| compound | system | theory | remark | Ea,rev [eV] |
|---|---|---|---|---|
| otherwise clean Si(001)-2×1 under +3.0% in-plane strain | reaction PH2* → PH* + H* (decomposition of an adsorbed fragment; the group's H moves to a surface Si atom that is two bonds from its site, and its P atom bonds to a surface Si atom that is two bonds from its site) at the two atoms of one dimer (Si-PH2 and Si-H), in-plane supercell area 2.51 nm² | r2SCAN+rVV10 | this method missed its lab check on barriers; a bare dimer is flat rather than buckled in some state; a spin crossing wasn't calculated; a structure isn't fully relaxed; its electronic state is in doubt; on this stretched face a flat dimer may be lower | 1.20 |